Simulation summary

We ran PET-OMAD-S (machine-learned potential) on ordered W0.875Mo0.125 in P-4m2 (+0.8% uniaxial strain along [001]) and found that its energy relative to the unstrained cell is 1.413 meV/atom and its uniaxial stress, positive in tension is 3.484 GPa.

We ran DFT-PBEsol on PbCd6HgSe8 (lead cadmium mercury selenide) in Pm (+1.5% biaxial strain in the (001) plane, other dimensions held) and found that its energy relative to the unstrained cell is 3.565 meV/atom and its mean in-plane stress, positive in tension is 1.441 GPa.